According to PBE, ordered Rb0.5K0.5MgF3 (space group Fm-3m) (remark: doubtful) has a harmonic average of the effective mass of holes over crystal directions of 2.655 m_0.
At the r2SCAN level, Si2N2O (space group Cmc21) (at p = 4 GPa) (remark: doubtful) shows a harmonic average of the effective mass of holes over crystal directions of 3.146 m_0.
According to GLLB-SC, HfSnS4 (space group I-4) has a harmonic average of the effective mass of holes over crystal directions of 1.115 m_0.
According to GFN1-xTB (tight binding), zinc-blende BP (space group F-43m) (at p = 3 GPa) has a harmonic average of the effective mass of holes over crystal directions of 0.240 m_0.
At the GLLB-SC level, rutile SnO2 (space group P42/mnm) (at 1.5 GPa) shows a harmonic average of the effective mass of holes over crystal directions of 1.797 m_0.
At the r2SCAN level, K2Te (space group Fm-3m) (remark: doubtful) shows a harmonic average of the effective mass of holes over crystal directions of 2.666 m_0.
According to GFN1-xTB (tight binding), cubic BAs (biaxial ε∥ = +3%, (001) plane) has a harmonic average of the effective mass of holes over crystal directions of 0.191 m_0, a strain energy of 22.18 meV per atom and a mean in-plane normal stress in the tension-positive convention of 8.629 GPa.
At the PBE level, rock-salt LiF (remark: doubtful) shows a harmonic average of the effective mass of holes over crystal directions of 2.376 m_0.